formula  symmetry  system  functional  remark  log₁₀ cv for 50% I trapping at 100 °C (cv in vacancies per host atom)  log₁₀ cv for 50% I trapping at 400 °C (cv in vacancies per host atom)  log₁₀ cv for 50% I trapping at 800 °C (cv in vacancies per host atom)
cubic AlNi3  No. 221  V_Al–I complex  RPBE on rescaled r2SCAN geometries  not checked against measurements; run without spin, though r2SCAN would give the crystal moments; the lowest interstitial has a host atom off its site, which may take a high barrier to reach; in the undisturbed crystal it would dissolve less, bind to vacancies much more strongly and perhaps move faster; the small cell strains the interstitial, raising its energy  -76.7  -41.9  -25.8
orthorhombic RhSi  No. 62  V_Rh–I complex  RPBE on rescaled r2SCAN geometries  not checked against measurements; the lowest interstitial has a host atom off its site, which may take a high barrier to reach; the small cell strains the interstitial, raising its energy  -36.2  -20.1  -12.7
hexagonal TaN  No. 189  V_N–I complex  r2SCAN  not checked against measurements; the small cell strains the interstitial, raising its energy; the small cell strains the trapped impurity, raising its energy  -47.9  -26.4  -16.4